First-principles data

LuSnSe (space group P4/nmm, No. 129) by rev-vdW-DF2 → crystal density 8.55 g/cm³, energy relative to competing phases 76 meV/atom, DOS at the Fermi level 0.36 per eV per atom
MnP-type NiSi (space group Pnma) by r2SCAN → crystal density 6.06 g/cm³, energy relative to competing phases -28 meV/atom, E<sub>coh</sub> 5.14 eV atom⁻¹, DOS at the Fermi level 0.25 per eV per atom; vs experiment: density 5.86 g/cm³ (B31 (MnP type))
Na<sub>2</sub>SbBr<sub>5</sub> (space group C2, No. 5) by r²SCAN+rVV10 → crystal density 3.79 g/cm³, energy relative to competing phases 50 meV/atom, E<sub>coh</sub> 2.73 eV atom⁻¹
β-Li3TaO4 (space group C2/c) by r2SCAN → crystal density 5.93 g/cm³, energy relative to competing phases -26 meV/atom, E<sub>coh</sub> 5.72 eV atom⁻¹
TiMo<sub>2</sub> (space group P-3m1, No. 164) by r²SCAN+rVV10 → crystal density 8.51 g/cm³, energy relative to competing phases 29 meV/atom, E<sub>coh</sub> 5.76 eV atom⁻¹, DOS at the Fermi level 1.04 per eV per atom
monoclinic cobalt monogermanide by PBEsol → crystal density 8.52 g/cm³, energy relative to competing phases 13 meV/atom, DOS at the Fermi level 0.55 per eV per atom; vs experiment: density 8.24 g/cm³ (Ni3Sn4 type, pycnometric)
Nd<sub>3</sub>Th<sub>4</sub>N<sub>7</sub> (space group R3, No. 146) by PBEsol → crystal density 10.31 g/cm³, energy relative to competing phases 0 meV/atom, DOS at the Fermi level 0.33 per eV per atom
In<sub>5</sub>SbTe<sub>4</sub> (space group I4/mmm, No. 139) by r²SCAN+rVV10 → crystal density 6.86 g/cm³, energy relative to competing phases 50 meV/atom, E<sub>coh</sub> 2.95 eV atom⁻¹, DOS at the Fermi level 0.34 per eV per atom
pilsenite (Bi<sub>4</sub>Te<sub>3</sub>) (space group R-3m, No. 166) by r²SCAN+D4 → crystal density 8.67 g/cm³; vs experiment: density 8.45 g/cm³ (pilsenite)
Na<sub>6</sub>Be<sub>3</sub>(BO<sub>3</sub>)<sub>4</sub> (space group R3c, No. 161) by r2SCAN → crystal density 2.32 g/cm³, energy relative to competing phases 42 meV/atom, E<sub>coh</sub> 5.52 eV atom⁻¹
PbInSeI (space group Pmmn) by r²SCAN+rVV10 → crystal density 6.85 g/cm³, energy relative to competing phases 60 meV/atom, E<sub>coh</sub> 3.00 eV atom⁻¹
TiGeVO<sub>6</sub> (space group P-42<sub>1</sub>m, No. 113) by r²SCAN+U → crystal density 5.00 g/cm³, energy relative to competing phases 13 meV/atom
TiNb<sub>2</sub>C<sub>3</sub> (space group I4<sub>1</sub>/amd, No. 141) by r2SCAN → crystal density 6.85 g/cm³, energy relative to competing phases -2 meV/atom, E<sub>coh</sub> 7.51 eV atom⁻¹, DOS at the Fermi level 0.30 per eV per atom
InAlTe<sub>5</sub> (space group Cmc2<sub>1</sub>, No. 36) by r²SCAN+rVV10 → crystal density 5.37 g/cm³, E<sub>coh</sub> 3.02 eV atom⁻¹
AuGe<sub>2</sub> (space group Pbca, No. 61) by rev-vdW-DF2 → crystal density 9.50 g/cm³, energy relative to competing phases 37 meV/atom, DOS at the Fermi level 0.37 per eV per atom
La3TaO7 (space group Pnma) by r2SCAN → crystal density 7.09 g/cm³, energy relative to competing phases -53 meV/atom, E<sub>coh</sub> 7.25 eV atom⁻¹
CaGaC3 (space group R-3m) by r2SCAN → crystal density 3.49 g/cm³, energy relative to competing phases -36 meV/atom, E<sub>coh</sub> 5.84 eV atom⁻¹, DOS at the Fermi level 0.19 per eV per atom
ThHfN<sub>2</sub> (space group R-3m, No. 166) by PBEsol → crystal density 13.27 g/cm³, energy relative to competing phases 14 meV/atom, DOS at the Fermi level 0.30 per eV per atom
BaLa2S4 (space group I-42d) by r2SCAN → crystal density 5.01 g/cm³, energy relative to competing phases 22 meV/atom, E<sub>coh</sub> 5.58 eV atom⁻¹; vs experiment: BaLa2S4 (Th3P4 type, I-43d): density 5.09 g/cm³ (X-ray density)
Gd2RhIrB4 (space group P21/m) by r²SCAN+rVV10 → crystal density 10.72 g/cm³, energy relative to competing phases -10 meV/atom, E<sub>coh</sub> 6.65 eV atom⁻¹, DOS at the Fermi level 0.11 per eV per atom
gallium monofluoride (space group P4/nmm, No. 129) by r²SCAN+rVV10 → crystal density 4.86 g/cm³, E<sub>coh</sub> 3.61 eV atom⁻¹, DOS at the Fermi level 0.051 per eV per atom
Tm5As2S4 (space group P2/m) by r2SCAN → crystal density 7.33 g/cm³, energy relative to competing phases 10 meV/atom, DOS at the Fermi level 0.17 per eV per atom
YTc<sub>2</sub>Ge<sub>2</sub> (space group I4/mmm, No. 139) by r2SCAN → crystal density 7.87 g/cm³, energy relative to competing phases 91 meV/atom, E<sub>coh</sub> 5.34 eV atom⁻¹, DOS at the Fermi level 0.57 per eV per atom
Nb<sub>6</sub>AuIn (space group Pm-3, No. 200) by r2SCAN → crystal density 9.93 g/cm³, energy relative to competing phases 34 meV/atom, E<sub>coh</sub> 5.63 eV atom⁻¹, DOS at the Fermi level 1.50 per eV per atom